| crystal | space group | case | functional | remark | result |
|---|---|---|---|---|---|
| CrOsCo4Al2 | R-3m, rhombohedral | - | HSE12 | - | near-Fermi-level density of states (DOS, window half-width ≈ 0.2 eV) 0.298 states/eV per atom; near-EF spin polarization -26.83 %; maximum site-projected spin moment 2.495 μB |
| LaGdNi4Ga2 | P-6m2, hexagonal | - | PET-OMat-S (machine-learned potential) | - | elastic modulus C44 22.34 GPa; Poisson's ratio (Voigt–Reuss–Hill average) 0.316; vL (polycrystal) 3.978 km/s; polycrystalline transverse sound velocity 2.063 km/s; Debye temperature from elastic constants 264.1 K |
| Hf7SiC2N2 | Pmm2, orthorhombic | - | MACE-MPA-0 (machine-learned potential) | - | formation enthalpy -0.79 eV/atom |
| MoF5 | C2/m | - | EV93 | - | magnetization M 0.17 μB per atom |
| BaCaPd2Si2 | P4mm, tetragonal | - | LAK | - | near-Fermi-level density of states (DOS, window half-width ≈ 0.2 eV) 0.633 states/eV per atom |
| Zr2IrRu3 | R-3m | -0.75% biaxial strain in the (0001) plane | PET-OMAD-S (machine-learned potential) | - | volume 16.0 Å^3/atom |
| BaSrAl4O4Se4 | C222 | - | HSE06 | - | volume 22.8 Å^3/atom |
| WMo6 | I4/mmm | - | PET-OMat-S (machine-learned potential) | without LO-TO splitting | top zone-centre optical mode 253 cm-1 |